r2SCAN predicts that AgK$_2$S$_8$O$_{26}$ [P$\bar{1}$] has an electrons per atom (filled shells, O 2p) of 4.7 and a band centre from the valence band top (filled shells, O 2p) of -3.53 eV.